DFT-PBEsol gives orthorhombic NaLi2AgI4 (Aem2, orthorhombic) a K0 of 17 GPa.
MACE-MPA-0 (machine-learned potential) predicts that orthorhombic Ti3NbO8 (Cmmm, orthorhombic) has a K0 of 225 GPa.
DFT-PBEsol predicts that orthorhombic sodium disulfide (Cmce, orthorhombic) has a K0 of 20 GPa.
DFT-PBEsol predicts that orthorhombic SrIrIn (Pnma, orthorhombic) has a K0 of 81 GPa.
EAM (force field) predicts that orthorhombic W5Ni (Cmmm, orthorhombic) has a K0 of 257 GPa.
SevenNet-0 (machine-learned potential) gives rhombohedral La2PbSnO6 (R3, rhombohedral) a K0 of 84 GPa.
PET-MAD-S 1.6 (machine-learned potential) gives cubic LuWF6 (Fm-3m, cubic) a K0 of 95 GPa.
PET-MAD-S 1.6 (machine-learned potential) predicts that CsRbAgBi (Ama2) has a K0 of 15 GPa.
DFT (r2SCAN) gives orthorhombic TiV2W (Immm, orthorhombic) a K0 of 189 GPa.
DFT (r2SCAN) predicts that Pd2AuCuSn4 (P-3m1) has a K0 of 104 GPa.
DFT (LDA) gives hexagonal RbKNaBi (P6_3mc, hexagonal) a K0 of 15 GPa.
DFT-PBEsol predicts that orthorhombic ScMo2AlIn3 (Cmmm, orthorhombic) (Cmmm order with 50% unlike pairs) has a K0 of 128 GPa.